Calculated properties

Compound	Space group	Case	Functional	Remark	Smallest-magnitude principal value of the ²⁹Si hyperfine tensor [MHz]	Middle principal silicon-29 HFC value by magnitude [MHz]	²⁹Si HF tensor principal value Aii (largest in magnitude) [MHz]
diamond cubic Si	Fd-3m	Ga on Si's site next to interstitial Fe, charge +1, spin 2, about Cs symmetry, nucleus: Si with 4 Si at 2.36 to 2.42 Å and 1 Fe at 2.72 Å, 2.72 Å from the atom with the most spin	HSE06	the isotropic part lacks core polarization	-4.18	-5.25	-8.93